Ni<sub>3</sub>(AsO<sub>4</sub>)<sub>2</sub> (nickel arsenate) [P-1] / r2SCAN+U / average on-site IFC (Ni): 184 N/m / average on-site IFC (As): 734 N/m / average on-site IFC (O): 268 N/m
Ho3Ga5O12 [Ia-3d] / r²SCAN / average on-site IFC (Ho): 220 N/m / average on-site IFC (Ga): 339 N/m / average on-site IFC (O): 228 N/m
RbTlSiS3 [C2/m] / r2SCAN+rVV10 / average on-site IFC (Rb): 27 N/m / average on-site IFC (Tl): 32 N/m / average on-site IFC (Si): 304 N/m / average on-site IFC (S): 134 N/m
Cu<sub>3</sub>NbTe<sub>2</sub>Se<sub>2</sub> [Cmm2] / r2SCAN+rVV10 / average on-site IFC (Cu): 81 N/m / average on-site IFC (Nb): 314 N/m / average on-site IFC (Te): 142 N/m / average on-site IFC (Se): 145 N/m
Mn<sub>6</sub>SbO<sub>12</sub> [R-3] / r2SCAN+U / average on-site IFC (Mn): 272 N/m / average on-site IFC (Sb): 512 N/m / average on-site IFC (O): 193 N/m
Ir (iridium) / r²SCAN / average on-site IFC (Ir): 248 N/m
MgCd<sub>2</sub>Te<sub>3</sub> [Cc] / r2SCAN+rVV10 / average on-site IFC (Mg): 81 N/m / average on-site IFC (Cd): 76 N/m / average on-site IFC (Te): 102 N/m
YBCO (Ba2YCu3O7) / r²SCAN / average on-site IFC (Ba): 108 N/m / average on-site IFC (Y): 164 N/m / average on-site IFC (Cu): 231 N/m / average on-site IFC (O): 132 N/m
CdGa<sub>4</sub>As<sub>4</sub>S [R3m] / r²SCAN / average on-site IFC (Cd): 95 N/m / average on-site IFC (Ga): 155 N/m / average on-site IFC (As): 176 N/m / average on-site IFC (S): 133 N/m
Cs2PdI2Br4 [I4/mmm] / r2SCAN+rVV10 / average on-site IFC (Cs): 21 N/m / average on-site IFC (Pd): 200 N/m / average on-site IFC (I): 41 N/m / average on-site IFC (Br): 71 N/m
AgGaTe<sub>2</sub> (silver gallium telluride) [R3m] / r2SCAN+rVV10 / average on-site IFC (Ag): 71 N/m / average on-site IFC (Ga): 94 N/m / average on-site IFC (Te): 108 N/m
Ca<sub>3</sub>Fe<sub>2</sub>N<sub>4</sub> [Imm2] / r²SCAN / average on-site IFC (Ca): 107 N/m / average on-site IFC (Fe): 414 N/m / average on-site IFC (N): 218 N/m
TaO(AsO<sub>4</sub>) [P4/n] / r²SCAN / average on-site IFC (Ta): 550 N/m / average on-site IFC (As): 787 N/m / average on-site IFC (O): 291 N/m
Cd(OH)Cl (cadmium hydroxychloride) [P6<sub>3</sub>mc] / r2SCAN+rVV10 / average on-site IFC (Cd): 122 N/m / average on-site IFC (O): 370 N/m / average on-site IFC (H): 277 N/m / average on-site IFC (Cl): 61 N/m
CsGdTe4 [P4/nbm] / r2SCAN+rVV10 / average on-site IFC (Cs): 26 N/m / average on-site IFC (Gd): 101 N/m / average on-site IFC (Te): 81 N/m
Y2Ni2In [Cmmm] / r²SCAN / average on-site IFC (Y): 97 N/m / average on-site IFC (Ni): 82 N/m / average on-site IFC (In): 70 N/m